DFT results

Crystal  Symmetry  System  Method  Remark  Result
AgCuIn2  I4/mmm, no. 139  -  HSE  -  calculated E_gap 0.00 eV
FePtNi  I4mm, no. 107  +1.6% biaxial strain in the (110) plane  DFT-LDA  -  density of electronic states g(E) within roughly 0.2 eV on either side of the Fermi level 0.927 states/eV per atom; mean magnitude of the group velocity on the Fermi surface 3.587 10⁵ m/s; spin polarization near EF -30.61 %; maximum site-projected spin moment 2.601 μB; E_strained − E_unstrained 5.329 meV per atom; average in-plane stress (tensile positive) 4.284 GPa
Ba2RuInO6  Fm-3m, no. 225  -  r²SCAN  not the ground state  softest optical mode frequency at q = 0 (negative if unstable) 71.76 cm^-1
Mg2ScAg  F-43m  -  MACE-MPA-0 (machine-learned potential)  -  vL (polycrystal) 4.885 km/s; polycrystalline transverse sound velocity 2.629 km/s; θD^el 318.1 K
V2WMo2  R-3m, no. 166  -  GGA-PBEsol  -  density of electronic states g(E) within roughly 0.2 eV on either side of the Fermi level 0.576 states/eV per atom; G_Hill 101.4 GPa; E_Hill 268.8 GPa; c11 384.8 GPa; c12 181.4 GPa; c13 204.5 GPa
CaAlGaPo4  I222, no. 23  -  HSE  -  mass density 6.775 g/cm³; avg. NN distance rNN 2.842 Å; unit-cell parameter a 6.865 Å; lattice parameter b 8.310 Å; unit-cell parameter c 8.358 Å; average Ca-site bond length (8 nearest neighbors) 3.506 Å
YInSi2O7  C2, no. 5  -  DFT-LDA  -  harmonic mean of the directional hole effective masses 2.260 m0; In2Si2O7–Y2Si2O7 mixing energy (C2/m endmembers as reference) 5.322 meV per atom
Sr5Mg  P4/mmm, no. 123  -  HSE  -  calculated E_gap 0.00 eV
ScGeS  P4/nmm, no. 129  -  rev-vdW-DF2  -  formation energy from the elements -1.35 eV per atom
TiHfGa6  P4/mmm, no. 123  on the lattice of ScHfGa6  GGA-PBEsol  doubtful  density of electronic states g(E) within roughly 0.2 eV on either side of the Fermi level 0.557 states/eV per atom
BaSrCuO2Se  I4/mmm  -  DFT-LDA  doubtful: it includes the strain energy of another functional's geometry  formation energy from the elements -2.01 eV per atom
Ba2C2Te  C2/m, no. 12  -  r²SCAN  -  calculated smallest direct gap 2.303 eV
RbScSe2  P-3m1, no. 164  -  QSGW  -  calculated smallest direct gap 3.476 eV
Cs2LiOCl  P4/mmm, no. 123  -  GGA-PBEsol  doubtful  harmonic mean of the directional hole effective masses 1.203 m0
CdCN2  R-3m, no. 166  +1.6% biaxial strain in the (11-20) plane, other dimensions held  SevenNet-l3i5+D3(BJ) (machine-learned potential)  -  E_strained − E_unstrained 5.028 meV per atom; average in-plane stress (tensile positive) 3.622 GPa
NiSi  Pmmn  +1.12% shear strain between [001] and [010]  GGA-PBEsol  -  softest optical mode frequency at q = 0 (negative if unstable) 181.7 cm^-1
MgZn2CdS2Se2  Pm  -  HSE  -  formation energy from the elements -1.00 eV per atom
KH2PO3S  Cm, no. 8  -  HSE06+BSE  -  Eb (lowest direct exciton) 1.186 eV; lowest bright exciton energy 4.821 eV; n_BSE(589 nm) 1.770
Pt3Zn2Al  Cmmm, no. 65  -  vdW-DF-C09  -  density of electronic states g(E) within roughly 0.2 eV on either side of the Fermi level 0.270 states/eV per atom
WIr4Al3  P4/mmm, no. 123  -  GGA-PBEsol  -  V/N 13.7 A^3/atom
LuScTa2O8  I-4m2, no. 119  -  r²SCAN  -  formation energy from the elements -3.31 eV per atom
LaRh2Zn3  P6/mmm  -  SevenNet-l3i5 (machine-learned potential)  -  bulk modulus 117 GPa
GaSbTa2O8  P2, no. 3  -  GGA-PBEsol  -  formation energy from the elements -2.31 eV per atom
NiAu  P4/nmm  at 2 GPa  PET-OMat-S (machine-learned potential)  -  V/N 14.2 A^3/atom